First-principles data

## Ru(0001) (clean) vs. a-HfO₂ (6.7 OH nm⁻²), initial uptake of (cyclopentadienyl)tris(dimethylamido)hafnium after the inhibitor benzaldehyde (100 Pa; a full layer wherever it stays), p_precursor = 10 Pa
transition-state theory on optB88-vdW//r2SCAN+rVV10 (no better than guessing on published processes) results
remark: r2SCAN+rVV10 missed its lab check on sticking probabilities; first steps on ideal surfaces, not a film's selectivity; one patch of a glass that a learned potential made; this approach missed its lab check on selectivity; uptake on Ru(0001) may be too high
log10 of the uptake rate ratio of Ru(0001) to HfO₂ at 150 °C: -11.4
log10 of the uptake rate ratio of Ru(0001) to HfO₂ at 250 °C: -11.3
log10 of the uptake rate ratio of Ru(0001) to HfO₂ at 350 °C: -11.2